Simulation summary

We ran HSE06-D3(BJ)//r2SCAN+rVV10 on the etch step (*Si)2SiF2 + H2O(g) → (*Si)SiF2(OH) + *SiH (H2O breaking the Si-Si back bond; once the site has reacted with 1 F2) on F/Si(100)-(2×1) with F-Si-Si-F dimers (cell area 1.18 nm²) (remark: r2SCAN+rVV10 missed its lab check on barriers) and found that its intrinsic activation barrier (referenced to the adsorbed reactants) is 1.02 eV, its ΔE‡ measured from the separated reactants is 0.57 eV and its energy barrier for the reverse reaction is 1.45 eV.
When the etch step (*O)3SiCl + HF(g) → (*O)3SiF + HCl(g) (HF replacing Cl) on OH-terminated SiO₂(101) (α-cristobalite, single silanols, 4.9 OH nm⁻²) (cell area 1.63 nm²) is calculated with rev-vdW-DF2//r2SCAN+rVV10 (remark: r2SCAN+rVV10 missed its lab check on barriers; a higher saddle may lie on the way), the intrinsic activation barrier (referenced to the adsorbed reactants) is 1.74 eV, the ΔE‡ measured from the separated reactants is 1.09 eV and the reverse barrier from the adsorbed products is 1.86 eV.